Relaxed structures from a DFT study of randomly placed Ru atoms on Rh sites in Rh (Fm-3m); 25.0 per 100 lattice sites

They can include metastable forms, forms that only their symmetry keeps from distorting, and reference structures, such as a clean host or a free molecule. Many lattices were held, and may come from another functional. Learned potentials proposed many of the starting structures, and made any amorphous part.

A periodic cell (156 Rh and 52 Ru atoms), relaxed in PBEsol with the lattice free:
208
Lattice="3.7734 -9.419 9.4255 3.7718 -7.5344 -11.3091 13.193 5.646 0.0003" pbc="T T T"
Ru 7.545 -5.649 -9.454
Rh 5.671 -7.521 -9.426
Rh 11.317 -5.674 -9.431
Rh 9.405 -3.778 -9.428
Rh 13.19 -3.771 -9.415
Rh 16.969 -3.778 -9.441
Rh 15.068 -1.878 -9.422
Rh 3.773 -7.534 -7.553
Rh 5.649 -9.415 -7.542
Rh 9.442 -9.404 -7.521
Rh 7.543 -7.519 -7.518
Ru 11.327 -7.542 -7.528
Rh 5.683 -5.661 -7.535
Rh 9.427 -5.655 -7.535
Rh 13.172 -5.669 -7.543
Rh 16.962 -5.673 -7.541
Rh 7.531 -3.764 -7.541
Rh 11.31 -3.783 -7.514
Rh 15.086 -3.774 -7.545
Rh 13.193 -1.883 -7.541
Rh 15.074 -0.007 -7.548
Ru 11.312 -9.417 -5.674
Ru 16.982 -7.549 -5.651
Rh 15.093 -5.661 -5.656
Rh 9.422 -3.788 -5.65
Rh 16.961 -3.762 -5.657
Ru 7.525 -1.871 -5.664
Rh 11.31 -1.891 -5.656
Rh 15.088 -1.886 -5.659
Rh 13.201 -0.007 -5.655
Rh 5.641 -11.317 -5.65
Rh 9.429 -11.279 -5.641
Rh 7.551 -9.422 -5.632
Rh 5.679 -7.527 -5.642
Rh 9.434 -7.522 -5.639
Rh 13.167 -7.531 -5.644
Ru 7.521 -5.658 -5.635
Ru 11.338 -5.663 -5.645
Rh 3.773 -5.648 -5.63
Rh 5.666 -3.773 -5.649
Rh 13.174 -3.784 -5.626
Rh 9.434 -13.196 -3.767
Rh 7.552 -11.297 -3.759
Rh 11.298 -11.288 -3.754
Rh 15.074 -11.292 -3.761
Ru 9.419 -9.421 -3.753
Rh 13.194 -9.421 -3.775
Rh 16.97 -9.401 -3.763
Ru 7.532 -7.526 -3.754
Rh 11.317 -7.538 -3.774
Rh 15.097 -7.547 -3.759
Ru 18.82 -7.541 -3.77
Ru 5.672 -5.658 -3.753
Rh 16.973 -5.662 -3.764
Rh 9.421 -5.645 -3.774
Ru 13.168 -5.646 -3.772
Ru 3.797 -3.781 -3.764
Rh 7.529 -3.788 -3.786
Rh 15.078 -3.778 -3.763
Rh 5.666 -1.911 -3.767
Rh 9.435 -1.889 -3.759
Rh 13.186 -1.894 -3.751
Rh 7.543 -0.012 -3.766
Rh 11.305 -0.006 -3.755
Rh 15.091 -0.001 -3.756
Rh 13.181 1.884 -3.776
Rh 5.662 -9.401 -3.747
Rh 3.774 -7.541 -3.745
Ru 11.319 -3.781 -3.745
Rh 9.439 -15.058 -1.876
Rh 7.553 -13.163 -1.877
Ru 11.293 -13.199 -1.865
Rh 15.087 -13.183 -1.885
Rh 5.671 -11.299 -1.895
Ru 9.425 -11.28 -1.876
Rh 13.195 -11.307 -1.887
Rh 16.96 -11.299 -1.872
Ru 7.548 -9.401 -1.867
Rh 11.288 -9.43 -1.873
Ru 15.119 -9.409 -1.874
Rh 18.835 -9.406 -1.89
Ru 16.964 -7.563 -1.88
Ru 5.691 -7.533 -1.898
Rh 9.414 -7.536 -1.892
Rh 13.191 -7.522 -1.88
Ru 7.502 -5.679 -1.876
Rh 15.094 -5.651 -1.881
Rh 3.774 -5.64 -1.883
Ru 11.335 -5.617 -1.879
Rh 1.905 -3.769 -1.883
Ru 5.649 -3.773 -1.887
Rh 9.448 -3.787 -1.892
Rh 13.19 -3.779 -1.877
Ru 16.946 -3.747 -1.872
Rh 3.78 -1.913 -1.875
Rh 7.521 -1.879 -1.866
Ru 11.302 -1.89 -1.88
Ru 15.102 -1.902 -1.863
Rh 5.647 -0.013 -1.875
Ru 9.441 -0.005 -1.88
Rh 13.195 -0.016 -1.884
Ru 11.291 1.87 -1.886
Rh 13.196 3.762 -1.889
Rh 7.541 -15.066 -0.002
Rh 9.431 -13.168 0.014
Ru 7.56 -11.283 -0.01
Rh 11.291 -11.294 -0.011
Rh 15.096 -11.285 -0.015
Rh 5.673 -9.416 0.001
Ru 9.393 -9.449 -0.006
Rh 13.207 -9.422 -0.002
Ru 16.954 -9.417 -0.033
Ru 7.549 -7.552 -0.043
Rh 3.754 -7.539 -0.02
Rh 11.328 -7.523 -0.002
Rh 15.085 -7.535 0.003
Rh 18.844 -7.532 0.002
Rh 5.663 -5.651 -0.018
Rh 9.44 -5.649 0.003
Ru 13.178 -5.615 0.009
Rh 16.965 -5.643 -0.001
Ru 3.77 -3.773 -0.011
Rh 7.527 -3.766 -0.014
Ru 11.328 -3.792 0
Ru 15.092 -3.783 0.007
Rh 1.892 -1.903 0
Ru 5.663 -1.885 -0.004
Rh 9.423 -1.873 -0.009
Rh 13.194 -1.898 0.005
Rh 3.778 0.001 0.012
Ru 7.564 -0.018 0
Rh 11.301 -0.009 -0.004
Ru 15.075 -0.01 0.003
Rh 13.189 1.849 0.001
Rh 5.658 1.877 0.012
Rh 9.431 1.854 -0.004
Rh 11.311 3.753 -0.012
Rh 7.542 -13.155 1.887
Ru 5.649 -11.312 1.887
Ru 9.427 -11.282 1.874
Rh 13.195 -11.314 1.899
Rh 7.547 -9.43 1.872
Rh 11.295 -9.44 1.902
Rh 15.091 -9.425 1.879
Rh 5.668 -7.53 1.899
Rh 9.425 -7.529 1.866
Rh 13.205 -7.504 1.877
Rh 16.967 -7.534 1.876
Rh 7.534 -5.67 1.886
Rh 3.775 -5.642 1.871
Ru 11.335 -5.636 1.867
Ru 15.08 -5.621 1.895
Rh 1.887 -3.788 1.883
Rh 5.646 -3.755 1.869
Rh 9.44 -3.788 1.883
Ru 13.196 -3.798 1.855
Rh 16.964 -3.783 1.898
Rh 3.781 -1.897 1.862
Rh 7.534 -1.865 1.881
Rh 11.317 -1.879 1.894
Rh 15.066 -1.881 1.885
Rh 5.653 0.003 1.895
Ru 9.382 -0.002 1.888
Ru 13.214 -0.024 1.885
Rh 11.31 1.852 1.891
Rh 13.196 -5.647 3.735
Rh 5.658 -13.165 3.756
Rh 7.547 -11.322 3.768
Rh 5.646 -9.412 3.776
Rh 9.419 -9.426 3.756
Rh 13.183 -9.44 3.778
Ru 3.777 -7.555 3.801
Ru 7.535 -7.516 3.79
Rh 11.315 -7.529 3.757
Rh 15.092 -7.512 3.753
Rh 5.658 -5.685 3.774
Rh 9.414 -5.657 3.769
Ru 16.967 -5.649 3.768
Rh 3.771 -3.762 3.775
Rh 7.542 -3.752 3.796
Rh 11.34 -3.766 3.754
Rh 15.091 -3.773 3.76
Rh 9.419 -1.876 3.763
Ru 13.187 -1.857 3.769
Rh 11.319 -0.01 3.77
Rh 15.066 -0.025 3.771
Rh 5.647 -11.301 5.649
Rh 7.54 -9.407 5.628
Ru 5.643 -7.549 5.631
Rh 9.424 -7.527 5.645
Rh 3.773 -5.671 5.645
Rh 11.319 -5.657 5.646
Rh 13.198 -3.778 5.644
Ru 16.982 -3.768 5.634
Rh 11.335 -1.883 5.646
Rh 15.089 -1.886 5.64
Rh 13.2 -7.56 5.671
Rh 7.531 -5.667 5.658
Rh 15.093 -5.663 5.663
Rh 9.42 -3.761 5.661
Rh 5.659 -9.408 7.517
Rh 3.77 -7.532 7.527
Rh 7.538 -7.533 7.547
Rh 13.203 -5.669 7.534
Rh 15.094 -3.774 7.525
Rh 11.319 -7.551 7.556
Rh 9.414 -5.655 7.555
Rh 16.963 -3.776 9.422

A periodic cell (156 Rh and 52 Ru atoms), relaxed in PBEsol with the lattice free:
208
Lattice="3.7783 -7.5362 -11.3091 -11.3042 3.777 -7.535 7.5349 11.3062 -3.7781" pbc="T T T"
Rh -3.759 1.9 -20.725
Ru -1.853 3.765 -20.7
Rh -0.011 5.65 -20.744
Rh -3.765 -0.015 -18.857
Ru -1.831 1.908 -18.863
Rh -3.744 3.779 -18.863
Ru -1.85 5.64 -18.867
Ru -5.638 -1.887 -18.843
Ru -0.011 3.77 -18.838
Rh 1.899 5.655 -18.831
Rh -0.004 7.523 -18.836
Rh -5.622 -3.757 -16.98
Rh -7.537 -1.868 -16.971
Ru -3.768 -1.901 -17.004
Rh -5.626 -0.013 -16.964
Rh -1.873 0.001 -16.978
Rh 0.002 1.903 -16.984
Rh 3.793 1.901 -16.964
Rh -1.878 3.771 -16.975
Ru 1.88 3.798 -16.984
Ru 5.664 3.791 -16.986
Ru 0.003 5.627 -16.988
Ru 3.789 5.648 -16.975
Rh -3.742 5.663 -16.984
Rh -1.887 7.539 -16.96
Rh 1.892 7.534 -16.984
Rh -0.019 9.431 -16.959
Rh -3.755 1.909 -16.947
Rh -1.883 11.318 -16.946
Rh -1.876 -5.636 -15.057
Ru -3.754 -3.748 -15.058
Ru 0.005 -3.742 -15.061
Rh -5.618 -1.89 -15.085
Rh -1.868 -1.905 -15.081
Rh 1.866 -1.884 -15.073
Rh -7.54 0.012 -15.086
Rh -3.755 0.024 -15.076
Rh 0.012 -0.004 -15.067
Rh 3.775 0.004 -15.066
Rh -5.631 1.9 -15.07
Ru -1.896 1.894 -15.057
Rh 1.893 1.904 -15.079
Rh 5.655 1.901 -15.097
Ru -3.756 3.742 -15.059
Rh 0.017 3.777 -15.087
Rh 3.761 3.778 -15.095
Rh 7.537 3.771 -15.094
Rh 1.898 5.642 -15.097
Rh -5.658 5.658 -15.055
Rh -1.873 5.655 -15.086
Rh 5.656 5.657 -15.117
Rh 0.006 7.548 -15.079
Rh 3.782 7.531 -15.096
Rh -3.749 7.556 -15.084
Ru -1.857 9.427 -15.05
Rh 1.886 9.41 -15.077
Rh -0.004 -5.657 -13.207
Ru -1.892 -3.758 -13.232
Rh 1.878 -3.758 -13.211
Rh -3.749 -1.896 -13.203
Ru 0.019 -1.898 -13.198
Rh 3.785 -1.884 -13.2
Rh -5.64 0.013 -13.188
Rh -1.88 0.022 -13.208
Ru 1.882 -0.007 -13.207
Rh 5.664 -0.015 -13.196
Rh -7.541 1.891 -13.195
Ru -3.73 1.902 -13.201
Rh 0.009 1.89 -13.191
Rh 3.761 1.886 -13.198
Rh 7.543 1.896 -13.19
Rh -5.638 3.777 -13.193
Rh -1.896 3.77 -13.205
Ru 1.882 3.777 -13.195
Rh 5.666 3.78 -13.171
Rh 9.442 3.757 -13.184
Rh 3.782 5.643 -13.185
Rh 7.56 5.641 -13.194
Rh -3.761 5.662 -13.196
Rh 0.012 5.655 -13.182
Rh -5.645 7.537 -13.196
Rh 5.663 7.529 -13.195
Rh -1.88 7.561 -13.185
Rh 1.867 7.555 -13.186
Rh -3.768 9.442 -13.199
Ru 0.002 9.43 -13.188
Rh -1.861 11.315 -13.206
Rh 1.904 -5.653 -11.318
Rh 3.788 -3.771 -11.307
Rh 0.006 -3.746 -11.312
Rh -1.872 -1.882 -11.323
Rh 1.874 -1.889 -11.321
Rh 5.651 -1.895 -11.317
Rh -7.538 -0.001 -11.309
Rh -3.745 0.017 -11.306
Rh -0.003 0.007 -11.32
Rh 3.75 -0.005 -11.324
Ru -9.449 1.898 -11.297
Rh -5.65 1.898 -11.317
Ru -1.883 1.878 -11.322
Rh 1.893 1.878 -11.33
Rh 5.666 1.893 -11.313
Rh -3.757 3.748 -11.32
Rh -7.546 3.789 -11.309
Rh 0.022 3.757 -11.315
Rh 3.771 3.779 -11.314
Ru 7.524 3.781 -11.309
Ru 5.648 5.645 -11.313
Rh 9.412 5.644 -11.321
Rh -5.641 5.677 -11.315
Rh -1.875 5.68 -11.303
Rh 1.894 5.678 -11.307
Rh 3.775 7.529 -11.305
Rh 7.539 7.53 -11.334
Ru -3.778 7.556 -11.297
Ru 0.025 7.566 -11.306
Rh -5.637 9.431 -11.303
Rh -1.871 9.417 -11.299
Rh 1.862 9.426 -11.304
Rh -3.795 11.314 -11.311
Ru 0.023 11.294 -11.324
Rh -1.88 13.195 -11.31
Ru 0.002 9.426 -9.455
Ru 1.892 -3.774 -9.407
Rh -3.745 -1.87 -9.42
Rh -0.004 -1.873 -9.425
Rh 3.767 -1.89 -9.435
Rh -5.668 0.016 -9.418
Ru -1.899 0.035 -9.423
Rh 1.892 0.014 -9.411
Rh 5.677 0.018 -9.403
Rh -7.541 1.895 -9.405
Rh -3.755 1.886 -9.425
Rh -0.004 1.882 -9.426
Rh 3.767 1.884 -9.421
Rh -9.421 3.774 -9.405
Rh -5.664 3.786 -9.401
Rh -1.889 3.768 -9.433
Rh 1.908 3.779 -9.413
Rh 5.666 3.777 -9.437
Ru -7.555 5.659 -9.396
Rh -3.768 5.681 -9.423
Rh 0.019 5.662 -9.437
Ru 3.784 5.685 -9.432
Rh 7.532 5.651 -9.444
Rh -5.642 7.536 -9.399
Ru 1.882 7.547 -9.434
Rh 5.64 7.528 -9.417
Rh -1.884 7.553 -9.438
Ru -3.789 9.419 -9.413
Rh 3.776 9.423 -9.402
Rh -1.89 11.304 -9.433
Rh 1.874 11.309 -9.442
Rh 0.009 13.201 -9.438
Rh 1.892 -1.889 -7.565
Rh -3.759 0.018 -7.559
Rh 0.011 0.002 -7.551
Rh 1.895 5.679 -7.559
Rh 0.012 7.537 -7.551
Rh -1.884 9.432 -7.556
Rh 1.891 9.424 -7.551
Rh -1.887 -1.884 -7.543
Rh 3.766 0.016 -7.534
Ru -5.677 1.876 -7.519
Rh -1.873 1.881 -7.549
Ru 1.908 1.894 -7.535
Ru -7.524 3.808 -7.537
Rh -3.777 3.789 -7.537
Rh 0.016 3.76 -7.544
Rh 3.751 3.771 -7.542
Ru -5.667 5.656 -7.529
Rh -1.901 5.682 -7.537
Rh 5.64 5.669 -7.546
Ru 3.787 7.529 -7.548
Ru -3.794 7.566 -7.534
Rh 7.547 7.557 -7.534
Ru 5.635 9.451 -7.514
Rh -0.008 11.31 -7.517
Ru 3.777 11.295 -7.524
Rh -3.767 1.875 -5.654
Rh 0.007 1.879 -5.657
Ru 3.749 1.888 -5.659
Rh -5.658 3.79 -5.674
Rh -1.901 3.784 -5.664
Rh 1.887 3.754 -5.65
Ru -3.777 5.655 -5.653
Rh 3.765 5.676 -5.663
Rh -1.919 7.529 -5.665
Rh 1.897 7.523 -5.666
Ru 5.667 7.548 -5.679
Rh 3.791 9.428 -5.664
Ru 7.509 9.447 -5.679
Ru 5.679 11.281 -5.691
Rh 0.004 -1.878 -5.629
Rh -1.871 0.002 -5.63
Rh 1.898 0.006 -5.642
Rh 0.007 5.66 -5.646
Ru 0.006 -0.038 -3.761
Rh -1.911 1.873 -3.756
Rh 1.887 1.886 -3.755
Rh 0.023 3.783 -3.769
Rh 3.749 3.761 -3.767
Ru 1.886 5.659 -3.765
Rh 3.77 7.52 -3.774
Rh 5.658 9.428 -3.79
Rh -0.006 1.871 -1.883
Ru 1.91 3.745 -1.893
Ru -0.003 0.007 -0.031

A periodic cell (156 Rh and 52 Ru atoms), relaxed in PBEsol with the lattice free:
208
Lattice="-0.0028 7.5367 11.3046 0.0008 -11.3019 7.5342 15.0814 -0.0024 -0.0021" pbc="T T T"
Rh 0.013 -1.881 1.913
Rh 3.783 -1.882 1.897
Rh 7.54 -1.873 1.902
Ru 11.291 -1.888 1.906
Rh 1.879 0.006 1.9
Ru 5.65 0.007 1.913
Rh 9.428 -0.006 1.894
Rh 13.201 -0.007 1.886
Ru 7.545 -0.011 3.745
Rh 3.773 -3.768 3.76
Rh 7.547 -3.772 3.765
Rh 11.312 -3.766 3.759
Rh 15.074 -3.753 3.775
Ru 1.866 -1.85 3.798
Rh 5.662 -1.869 3.768
Ru 9.43 -1.859 3.76
Rh 13.201 -1.878 3.77
Ru 0.011 -0.025 3.783
Rh 3.762 -0.008 3.756
Rh 11.3 -0.017 3.752
Rh 1.884 1.874 3.77
Rh 5.652 1.88 3.751
Rh 9.408 1.883 3.769
Rh 13.211 1.893 3.768
Rh 1.895 -7.528 5.646
Ru 5.652 -7.52 5.633
Rh 13.199 -7.545 5.639
Rh 3.788 -5.67 5.642
Rh 15.075 -5.663 5.629
Rh 9.416 -3.763 5.64
Rh 13.194 -3.777 5.636
Rh 1.877 -3.748 5.636
Ru 0.025 -1.855 5.646
Rh 7.529 -1.88 5.65
Rh 11.306 -1.881 5.648
Rh 13.213 0.006 5.647
Rh 9.405 -7.528 5.659
Ru 7.532 -5.671 5.662
Rh 11.306 -5.663 5.654
Rh 5.677 -3.789 5.651
Rh 3.757 -1.867 5.657
Ru 1.866 -0.008 5.675
Rh 5.662 0.004 5.657
Rh 9.418 -0.014 5.663
Rh 0.004 1.863 5.663
Rh 3.753 1.877 5.669
Rh 7.539 1.856 5.653
Rh 11.32 1.898 5.662
Rh 5.657 3.756 5.652
Rh 13.192 3.759 5.662
Rh 1.908 -9.409 7.53
Rh 5.645 -9.43 7.541
Ru 9.404 -9.403 7.528
Ru 13.209 -9.44 7.545
Ru 3.791 -7.557 7.542
Rh 11.3 -7.554 7.537
Ru 7.565 -7.528 7.519
Rh 15.06 -7.54 7.527
Rh 1.903 -5.658 7.538
Rh 5.664 -5.658 7.523
Ru 9.384 -5.655 7.548
Rh 13.197 -5.635 7.542
Rh 3.776 -3.76 7.542
Ru 7.552 -3.8 7.537
Rh 11.316 -3.77 7.548
Rh 15.063 -3.761 7.532
Rh 1.877 -1.858 7.536
Rh 9.407 -1.894 7.54
Ru 0.02 0.006 7.535
Ru 3.728 0.019 7.538
Ru 7.536 0.014 7.549
Rh 11.329 -0.002 7.546
Rh 5.659 1.874 7.545
Rh 9.415 1.899 7.54
Ru 13.201 1.88 7.527
Ru 11.315 3.793 7.538
Rh 15.078 3.77 7.548
Rh 5.663 -1.875 7.552
Rh 13.208 -1.879 7.553
Ru 1.89 1.865 7.55
Rh 3.764 3.767 7.555
Rh 7.537 3.789 7.558
Ru 3.782 -9.421 9.401
Rh 7.549 -9.417 9.414
Rh 11.297 -9.41 9.394
Rh 15.074 -9.41 9.425
Rh 1.886 -7.551 9.412
Rh 13.201 -7.551 9.421
Rh 5.645 -7.543 9.398
Ru 9.421 -7.54 9.377
Rh 11.306 -5.657 9.401
Rh 15.074 -5.659 9.422
Rh 3.78 -5.649 9.405
Rh 7.54 -5.647 9.391
Rh 1.883 -3.779 9.417
Ru 5.664 -3.754 9.4
Rh 9.426 -3.759 9.403
Ru 13.183 -3.749 9.416
Rh 0.002 -1.859 9.425
Rh 3.768 -1.872 9.412
Rh 7.539 -1.884 9.422
Ru 11.307 -1.901 9.428
Ru 1.872 0.021 9.394
Rh 5.679 0.009 9.413
Rh 9.418 0.008 9.422
Rh 13.188 0.009 9.418
Rh 0.019 1.875 9.412
Rh 3.754 1.88 9.409
Ru 7.531 1.87 9.437
Rh 11.315 1.88 9.409
Ru 1.865 3.774 9.405
Ru 5.687 3.751 9.415
Rh 9.439 3.76 9.424
Rh 13.183 3.771 9.402
Ru 0.022 5.638 9.426
Rh 3.773 5.64 9.417
Ru 7.502 5.674 9.425
Ru 11.303 5.656 9.418
Rh 3.77 -7.541 11.295
Rh 7.55 -7.526 11.289
Rh 11.302 -7.519 11.294
Ru 15.078 -7.533 11.293
Rh 1.877 -5.659 11.292
Rh 9.437 -5.657 11.309
Rh 5.652 -5.648 11.287
Rh 13.19 -5.645 11.306
Rh 3.777 -3.769 11.299
Rh 7.554 -3.766 11.31
Rh 15.067 -3.777 11.289
Rh 11.3 -3.749 11.31
Rh 1.877 -1.855 11.304
Rh 5.653 -1.887 11.285
Ru 9.438 -1.874 11.326
Rh 13.197 -1.895 11.289
Ru 0.006 0.008 11.305
Rh 3.758 0.005 11.301
Ru 7.578 0.014 11.307
Rh 11.288 -0.016 11.317
Rh 1.886 1.873 11.289
Rh 5.663 1.892 11.295
Ru 9.4 1.871 11.289
Rh 13.203 1.887 11.308
Rh 0.008 3.786 11.294
Rh 3.774 3.779 11.29
Rh 7.538 3.768 11.283
Rh 11.303 3.787 11.308
Rh 1.885 5.637 11.294
Rh 9.43 5.646 11.287
Rh 5.655 5.667 11.275
Rh 13.189 5.652 11.281
Rh 3.784 7.531 11.306
Rh 7.547 7.526 11.291
Rh 15.064 7.521 11.297
Rh 1.87 -7.541 13.169
Rh 9.445 -7.528 13.19
Rh 0.005 -5.664 13.166
Rh 3.77 -5.655 13.184
Ru 11.301 -5.663 13.181
Rh 7.539 -5.645 13.169
Rh 1.878 -3.771 13.191
Rh 5.652 -3.774 13.171
Rh 13.183 -3.776 13.19
Ru 9.452 -3.74 13.191
Rh 0.011 -1.854 13.184
Rh 3.769 -1.859 13.193
Rh 7.554 -1.871 13.192
Ru 11.266 -1.874 13.192
Ru 1.868 -0.002 13.2
Rh 5.666 0.013 13.207
Ru 9.418 -0.018 13.163
Rh 13.202 0.005 13.194
Rh 0.008 1.861 13.191
Rh 3.761 1.872 13.2
Rh 7.54 1.857 13.191
Rh 11.308 1.874 13.194
Rh 1.877 3.78 13.208
Rh 5.664 3.764 13.206
Rh 9.435 3.762 13.191
Rh 13.181 3.778 13.198
Ru 9.418 -1.918 15.04
Rh 13.203 -1.887 15.05
Ru 15.067 0.01 15.049
Rh 1.877 -5.653 15.088
Rh 13.171 -5.656 15.075
Rh 5.667 -5.647 15.097
Rh 9.44 -5.645 15.082
Rh 3.782 -3.781 15.079
Rh 7.559 -3.779 15.087
Rh 11.287 -3.773 15.058
Rh 15.075 -3.786 15.083
Rh 1.892 -1.871 15.059
Rh 5.646 -1.872 15.088
Ru 3.785 0.011 15.075
Ru 7.544 0.005 15.07
Rh 11.304 -0.01 15.06
Ru 5.648 1.847 15.089
Rh 1.886 1.857 15.068
Rh 9.406 1.868 15.072
Ru 13.214 1.872 15.063
Rh 3.782 -1.863 16.948
Rh 1.862 -3.773 16.96
Ru 5.666 -3.771 16.954
Ru 9.447 -3.779 16.953
Rh 13.188 -3.766 16.959
Rh 7.538 -1.875 16.952
Rh 11.288 -1.876 16.961
Rh 15.074 -1.869 16.951
Rh 11.302 -3.764 18.827
